First-principles data

gaseous GaF2Br, name: bromodifluorogallium / ωB97M-V//ωB97X-D3(BJ) / Ga 4s contribution to the orbital occupied by the extra electron at the optimized anion geometry 41 % / Ga 4p contribution to the orbital occupied by the extra electron at the optimized anion geometry 20 % / Br 4p contribution to the orbital occupied by the extra electron at the optimized anion geometry 17 % / F 2p contribution to the orbital occupied by the extra electron at the optimized anion geometry 13 % / proportion of the added electron's orbital lying outside the occupied shells of the free atoms at the optimized anion geometry 8 % / root-mean-square radius of the excess electron's orbital at the optimized anion geometry 2.0 Å